DFT results

* uncovered amorphous Al₂O₃ surface, reaction Al* + 3 HCl(g) + NH3(g) → Al vacancy holding 3 H + AlCl3(NH3)(g) at a top Al atom (originally bonded to 3 O), 1.11 nm² cell: rev-vdW-DF2//r2SCAN+rVV10 (remark: not checked against measurements; one patch of a glass that a learned potential made) net reaction energy per atom removed -3.47 eV
* GaF₃(011̄2) at its fivefold site, reaction Ga* + 3 F* + 3 Al(CH3)3(g) → Ga vacancy + Ga(CH3)3(g) + 3 AlF(CH3)2(g) at a top Ga atom (originally bonded to 5 F), 2.01 nm² cell: RPBE//r2SCAN+rVV10 (remark: r2SCAN+rVV10 missed its lab check on which materials etch) net reaction energy per atom removed -1.03 eV
* CaF2(111), reaction Ca* + 2 F* + 2 NH3(g) → Ca vacancy + CaF2(NH3)2(g) at a top Ca atom (originally bonded to 7 F), 1.52 nm² cell: rev-vdW-DF2//r2SCAN+rVV10 (remark: not checked against measurements) net reaction energy per atom removed 4.18 eV
* fluorinated wurtzite ZnO(10-10), with 11.9 F per nm², reaction Zn* + 2 F* + 2 PMe3(g) → Zn vacancy + ZnF2(PMe3)2(g) at a top Zn atom (originally bonded to 4 F and 1 O), 1.34 nm² cell: RPBE//r2SCAN+rVV10 (remark: not checked against measurements; the surface is metastable, as it has a lower form) net reaction energy per atom removed 0.21 eV
* HfO₂(1̄11) (monoclinic, fluorinated surface, 18.3 F/nm²), reaction Hf* + 4 F* + Ga(NMe2)3(g) → Hf vacancy + HfF3(NMe2)(g) + GaF(NMe2)2(g) at a top Hf atom (originally bonded to already come out onto the surface, 6.3 Å from its site, and has 6 F), in a rebuilt form of the surface, 1.31 nm² cell: ωB97M-V//r2SCAN+rVV10 (remark: r2SCAN+rVV10 missed its lab check on which materials etch; the surface has many rebuilt forms, and lower ones may exist; the surface is metastable, as it has a lower form) net reaction energy per atom removed 3.35 eV
* α-AlF₃(011̄2) at the pentacoordinated surface site, reaction Al* + 3 F* + Hacac(g) → Al vacancy + AlF2(acac)(g) + HF(g) at a top Al atom (originally bonded to 5 F), 1.92 nm² cell: ωB97M-V//r2SCAN+rVV10 (remark: r2SCAN+rVV10 missed its lab check on which materials etch) net reaction energy per atom removed 4.25 eV
* (110) ZnF₂, reaction Zn* + 2 F* + 2 Al(CH3)3(g) → Zn vacancy + Zn(CH3)2(g) + 2 AlF(CH3)2(g) at a top Zn atom (originally bonded to 5 F), 1.65 nm² cell: HSE06-D3(BJ)//r2SCAN+rVV10 (remark: r2SCAN+rVV10 missed its lab check on which materials etch) net reaction energy per atom removed 1.13 eV
* CdF₂ (bulk) (Fm-3m), etch reaction CdF2(s) + CH4(g) → CdF(CH3)(g) + HF(g): rev-vdW-DF2//r2SCAN+rVV10 (remark: only r2SCAN+rVV10 has a lab check's verdict) net reaction energy per atom removed 2.91 eV
* bare Cu2O(111), reaction Cu* + Hacac(g) → Cu vacancy holding 1 H + Cu(acac)(g) at a top Cu atom (originally bonded to 1 O), 1.24 nm² cell: rev-vdW-DF2//r2SCAN+rVV10 (remark: r2SCAN+rVV10 missed its lab check on which materials etch; its electronic state is in doubt) net reaction energy per atom removed 1.53 eV
* (100) HfF₄, reaction Hf* + 4 F* + CH3CN(g) → Hf vacancy + HfF4(CH3CN)(g) at a top Hf atom (originally bonded to 6 F), 1.52 nm² cell: rev-vdW-DF2//r2SCAN+rVV10 (remark: not checked against measurements) net reaction energy per atom removed 1.95 eV
* SnF₄ (bulk) (I4/mmm), etch reaction SnF4(s) + NH3(g) → SnF4(NH3)(g): rev-vdW-DF2//r2SCAN+rVV10 (remark: only r2SCAN+rVV10 has a lab check's verdict) net reaction energy per atom removed 0.26 eV
* fluorinated In₂O₃(111) surface of the bixbyite phase at a F coverage of 3.4 nm⁻², reaction In* + 3 F* + 3 Zn(C2H5)2(g) → In vacancy + In(C2H5)3(g) + 3 ZnF(C2H5)(g) at a top In atom (originally bonded to 3 O and 3 F), 1.78 nm² cell: HSE06-D3(BJ)//r2SCAN+rVV10 (remark: r2SCAN+rVV10 missed its lab check on which materials etch) net reaction energy per atom removed 5.05 eV
* (100) HfF₄, reaction Hf* + 4 F* + 2 pyridine(g) → Hf vacancy + HfF4(py)2(g) (py = pyridine) at a top Hf atom (originally bonded to 6 F), 1.52 nm² cell: HSE06-D3(BJ)//r2SCAN+rVV10 (remark: not checked against measurements) net reaction energy per atom removed 1.11 eV
* (110) MgF₂, reaction Mg* + 2 F* + 2 Al(CH3)3(g) → Mg vacancy + Mg(CH3)2(g) + 2 AlF(CH3)2(g) at a top Mg atom (originally bonded to 5 F), 1.58 nm² cell: rev-vdW-DF2//r2SCAN+rVV10 (remark: r2SCAN+rVV10 missed its lab check on which materials etch) net reaction energy per atom removed 5.34 eV
* β-ZrF₄(100) carrying one extra ZrF₄ formula unit, reaction Zr* + 4 F* + Ga(NMe2)3(g) → ZrF3(NMe2)(g) + GaF(NMe2)2(g) at the added Zr atom (originally bonded to 6 F), 1.54 nm² cell: r2SCAN+rVV10 (remark: this method missed its lab check on which materials etch) net reaction energy per atom removed 2.43 eV
* HfO₂(1̄11) (monoclinic, fluorinated surface, 18.3 F/nm²), reaction Hf* + 4 F* + 2 C2H6(g) → Hf vacancy + HfF2(C2H5)2(g) + 2 HF(g) at a top Hf atom (originally bonded to already come out onto the surface, 6.3 Å from its site, and has 6 F), in a rebuilt form of the surface, 1.31 nm² cell: rev-vdW-DF2//r2SCAN+rVV10 (remark: r2SCAN+rVV10 missed its lab check on which materials etch; the surface has many rebuilt forms, and lower ones may exist; the surface is metastable, as it has a lower form) net reaction energy per atom removed 6.96 eV